Computed values

According to HSE06, the zinc-zinc pair (ZnGa–ZnGa) in 3C-gallium(III) phosphide (charge -1, spin 1/2, about C2v symmetry, nucleus: P with 2 Ga at 2.32 Å and 2 Zn at 2.39 Å, with the most spin) (remark: probably depends on the cell's size; the isotropic part lacks core polarization) has a ³¹P A-tensor principal component of least magnitude of -53.0 MHz, a median-magnitude eigenvalue of A(³¹P) of -55.5 MHz and a ³¹P principal hyperfine coupling constant (largest in magnitude) of 226 MHz. According to ωB97M-V/SMD//B3LYP-D4, the first intermediate in the aqueous cleavage of the Si-O bond of Si(OH)3-OB(OH)3⁻ (a cluster model of borosilicate glass) by HF2⁻ with NH4⁺ (3 further explicit waters, etchant at 1 mol/L, its parts already together, associative path; at this point: adduct) has a Wiberg bond index of the Si–O bond to the leaving group of 0.70, an intrinsic atomic orbital partial charge on the central silicon atom of 1.89 e, a q_IAO(leaving O) of -0.91 e and a Wiberg index of the Si–F bond just formed of 0.42.